Calculated properties

tetragonal AgAuMn [I4mm]
functional: r2SCAN
near-Fermi-level density of states (DOS, window half-width ≈ 0.2 eV): 0.334 states/eV per atom
average vF: 8.098 10⁵ m/s
spin polarization near the Fermi level: -19.60 %
maximum atom-resolved spin moment: 4.232 Bohr magnetons